V6SnSi in Pm-3 was studied in r²SCAN, where its ε<sub>1</sub> at 633 nm equals -3.2 and its imaginary permittivity ε″ at 633 nm equals 29. Within r²SCAN, Ag<sub>2</sub>Si<sub>3</sub>Y<sub>2</sub> in No. 63 is found to have an ε<sub>1</sub> at 633 nm of 7.3 and an imaginary permittivity ε″ at 633 nm of 22. Within r²SCAN, Al<sub>4</sub>TaZr in No. 216 is found to have an ε<sub>1</sub> at 633 nm of 8.2 and an imaginary permittivity ε″ at 633 nm of 27. Cu<sub>8</sub>In<sub>3</sub>Sc in No. 160 was studied in r²SCAN, where its ε<sub>1</sub> at 633 nm equals -14 and its imaginary permittivity ε″ at 633 nm equals 25. Al<sub>6</sub>La<sub>2</sub>Pt in No. 164 was studied in r²SCAN, where its ε<sub>1</sub> at 633 nm equals -3.4 and its imaginary permittivity ε″ at 633 nm equals 24. Within r2SCAN+rVV10, La4BiAsTe2 in P2/m is found to have an ε<sub>1</sub> at 633 nm of 8.3 and an imaginary permittivity ε″ at 633 nm of 4.6. Within r²SCAN, Cu<sub>2</sub>In<sub>5</sub>Sc<sub>4</sub> in No. 10 is found to have an ε<sub>1</sub> at 633 nm of -3.0 and an imaginary permittivity ε″ at 633 nm of 17. HgPt<sub>4</sub>Yb in No. 216 was studied in r²SCAN, where its ε<sub>1</sub> at 633 nm equals 4.0 and its imaginary permittivity ε″ at 633 nm equals 22.